DFT results

Q: What does DD-r2SCANH give for Cd2 Mg1 S2 Se1 in Imm2?
A: The theoretical lowest direct bandgap is 3.072 eV.

Task: estimate the r2SCAN+D3(BJ) result for InGaSSe in R3m.
Answer: m$_e$* 0.18 m_e

Q: What does PBEsol give for S1 Sc3 Se2 in Cmcm?
A: The bulk modulus K is 95 GPa.

Q: What does PBEsol give for Lu1 Na1 O2 in I4$_1$/amd?
A: The minimum optical phonon frequency ω$_{min}$ at the Γ point (imaginary modes negative) is 88.99 cm⁻¹, the direction-averaged lattice contribution to the thermal conductivity at room temperature is 8.673 W/m-K, the κ$_L$ (⊥ c, 300 K) is 9.554 W/m-K, the c-axis component of the lattice thermal conductivity tensor at room temperature is 6.912 W/m-K and the orientation-averaged phonon thermal conductivity at room temperature for isotopically pure material is 8.675 W/m-K.

Task: estimate the MACE-MPA-0 (machine-learned potential) result for Cu2 Hf1 Zr1 in P4mm.
Answer: bulk modulus K 122 GPa

Q: What does mBEEF give for δ-Al$_3$Ni$_2$ in P-3m1?
A: The D(E) averaged from about 0.2 eV below to about 0.2 eV above E$_F$ is 0.251 states/eV per atom.

Q: What does LAK give for P1 Ru1 Ta1 in F-43m?
A: The mean atomic volume is 16.9 Å^3/atom.

Q: What does PBEsol give for As1 Ba1 O6 Sb1 Sr1 in Cm?
A: The bulk modulus K is 121 GPa.

Task: estimate the PBEsol result for AlBAs2 in R3m (-3% uniaxial strain along [1-100], other dimensions held) (remark: doubtful: the smearing may have much effect on the result; without LO-TO splitting).
Answer: highest optical phonon frequency at Γ 639 cm⁻¹

Q: What does SevenNet-l3i5 (machine-learned potential) give for Co2 P2 Y1 in I4/mmm?
A: The minimum optical phonon frequency ω$_{min}$ at the Γ point (imaginary modes negative) is 150.5 cm⁻¹.

As measured, unstrained Mg2SiO4 (forsterite, Pnma) has a band gap of 8.7 eV (300 K, normal-incidence specular reflectance).
Q: What does HSE06 give for gamma-Mg$_2$SiO$_4$ (+3% biaxial strain parallel to (110), zero out-of-plane strain)?
A: The theoretical E$_{gap}$ is 6.20 eV.

Task: estimate the LDA result for C1 Ge2 Pb2 Si1 in P3m1.
Answer: C$_{33}$ 140.9 GPa, C$_{44}$ 33.34 GPa, Γ-point frequency of the computational cell's topmost phonon branch 598.2 cm⁻¹, mixing energy relative to Pb$_2$SiGe$_3$ and Pb$_2$SiC$_3$ in the P3m1 structure 108.5 meV/atom, isotropic Poisson ratio (VRH) 0.269 and aggregate compressional wave velocity V$_P$ 3.994 km s⁻¹

Task: estimate the HSE06 result for Al1 Ta1 in Cmcm (remark: without LO-TO splitting).
Answer: highest optical phonon frequency at Γ 399 cm⁻¹

Q: What does r²SCAN give for Ba1 Sb1 Si1 in P-6m2?
A: The mean atomic volume is 32.1 Å^3/atom.

Q: What does PET-OMat-S (machine-learned potential) give for Al3 Ru2 in I4/mmm (+1% [100] uniaxial strain)?
A: The mean atomic volume is 13.9 Å^3/atom.

Task: estimate the revTPSS result for Fe2 In1 Nb1 in Fm-3m.
Answer: mean atomic volume 13.9 Å^3/atom